DFT results

a (11-20)-oriented trigonal AlGaNP surface (P3m1, trigonal) (5.3 Å film) was studied in HSE, where its calculated band gap equals 2.0 eV.